We ran r2SCAN on HfRh2IrB (space group P4/mmm) and found that its interband ε2 (3 eV) is 23 and its interband ε2 (5 eV) is 12.
We ran r2SCAN on Sr3Cu9Ga2 (space group Immm) and found that its interband ε2 (3 eV) is 6.2 and its interband ε2 (5 eV) is 4.4.
When Zr5Ge3P (space group P63/mcm) is calculated with r2SCAN, the interband ε2 (0.5 eV) is 36, the interband ε2 (0.75 eV) is 30, the interband ε2 (1 eV) is 31, the interband ε2 (1.25 eV) is 25, the interband ε2 (1.5 eV) is 22 and the interband ε2 (2 eV) is 22.
When Ca2 Ga1 Pt3 Si4 (space group #115) is calculated with r2SCAN, the interband ε2 (3 eV) is 9.3 and the interband ε2 (5 eV) is 7.8.
When Sc5Ni4Al (space group P4/mmm) is calculated with r2SCAN, the interband ε2 (3 eV) is 13 and the interband ε2 (5 eV) is 9.7.
We ran r2SCAN on Ga1 Ni4 Sb1 Zr2 (space group #164) and found that its interband ε2 (0.5 eV) is 30, its interband ε2 (0.75 eV) is 22, its interband ε2 (1 eV) is 28, its interband ε2 (1.25 eV) is 18, its interband ε2 (1.5 eV) is 13 and its interband ε2 (2 eV) is 16.
We ran r2SCAN on Ni5 Sr2 Zn12 (space group #166) and found that its interband ε2 (0.5 eV) is 109, its interband ε2 (0.75 eV) is 64, its interband ε2 (1 eV) is 36, its interband ε2 (1.25 eV) is 29, its interband ε2 (1.5 eV) is 22 and its interband ε2 (2 eV) is 16.
We ran r2SCAN on Au2Ga3 (space group P-3m1) and found that its interband ε2 (3 eV) is 7.1 and its interband ε2 (5 eV) is 3.3.
We ran r2SCAN on Pt5 Ta1 (space group #65) and found that its interband ε2 (0.5 eV) is 78, its interband ε2 (0.75 eV) is 35, its interband ε2 (1 eV) is 27, its interband ε2 (1.25 eV) is 29, its interband ε2 (1.5 eV) is 33 and its interband ε2 (2 eV) is 38.
When Al3 Ru2 (space group #139) is calculated with r2SCAN, the interband ε2 (3 eV) is 12 and the interband ε2 (5 eV) is 8.2.
We ran r²SCAN+rVV10 on Ba3Pd4Sb4 (space group C2/m) and found that its interband ε2 (0.5 eV) is 31, its interband ε2 (0.75 eV) is 23, its interband ε2 (1 eV) is 20, its interband ε2 (1.25 eV) is 14, its interband ε2 (1.5 eV) is 13 and its interband ε2 (2 eV) is 8.3.
We ran r2SCAN on As1 S4 Sc4 (space group #87) and found that its interband ε2 (0.5 eV) is 8.2, its interband ε2 (0.75 eV) is 2.7, its interband ε2 (1 eV) is 2.3, its interband ε2 (1.25 eV) is 3.4, its interband ε2 (1.5 eV) is 5.3 and its interband ε2 (2 eV) is 4.8.
We ran r2SCAN on La2CCl (space group R-3m) and found that its interband ε2 (0.5 eV) is 2.1, its interband ε2 (0.75 eV) is 3.1, its interband ε2 (1 eV) is 2.6, its interband ε2 (1.25 eV) is 6.0, its interband ε2 (1.5 eV) is 8.6 and its interband ε2 (2 eV) is 4.8.
When Y3Ru2Ge7 (space group Cmmm) is calculated with r2SCAN, the interband ε2 (0.5 eV) is 81, the interband ε2 (0.75 eV) is 47, the interband ε2 (1 eV) is 38, the interband ε2 (1.25 eV) is 27, the interband ε2 (1.5 eV) is 21 and the interband ε2 (2 eV) is 20.
When Bi2 In5 Te1 (space group #8) is calculated with r²SCAN+rVV10, the interband ε2 (3 eV) is 13 and the interband ε2 (5 eV) is 3.8.
We ran r2SCAN on Cu15Al4Sn (space group P4/mmm) and found that its interband ε2 (3 eV) is 11 and its interband ε2 (5 eV) is 7.1.
When In5 Zr1 (space group #123) is calculated with r2SCAN, the interband ε2 (3 eV) is 11 and the interband ε2 (5 eV) is 2.9.
When Cu1 Ga5 La1 (space group #123) is calculated with r2SCAN, the interband ε2 (0.5 eV) is 111, the interband ε2 (0.75 eV) is 77, the interband ε2 (1 eV) is 42, the interband ε2 (1.25 eV) is 27, the interband ε2 (1.5 eV) is 35 and the interband ε2 (2 eV) is 28.
We ran r2SCAN on Bi1 C1 Sc2 (space group #166) and found that its interband ε2 (0.5 eV) is 35, its interband ε2 (0.75 eV) is 32, its interband ε2 (1 eV) is 34, its interband ε2 (1.25 eV) is 28, its interband ε2 (1.5 eV) is 12 and its interband ε2 (2 eV) is 12.
We ran r2SCAN on Ti4SnP2S (space group P-6m2) and found that its interband ε2 (0.5 eV) is 58, its interband ε2 (0.75 eV) is 44, its interband ε2 (1 eV) is 33, its interband ε2 (1.25 eV) is 28, its interband ε2 (1.5 eV) is 28 and its interband ε2 (2 eV) is 14.
When Ca2 P1 Sr1 (space group #166) is calculated with r²SCAN+rVV10, the interband ε2 (3 eV) is 3.6 and the interband ε2 (5 eV) is 3.0.
When Ni1 Sc1 Zn1 (space group #62) is calculated with r2SCAN, the interband ε2 (3 eV) is 12 and the interband ε2 (5 eV) is 5.9.
We ran r2SCAN on Au8 Ga4 La1 (space group #139) and found that its interband ε2 (3 eV) is 8.2 and its interband ε2 (5 eV) is 6.2.
When Eu1 Na1 Tl2 (space group #225) is calculated with r2SCAN, the interband ε2 (3 eV) is 6.6 and the interband ε2 (5 eV) is 2.7.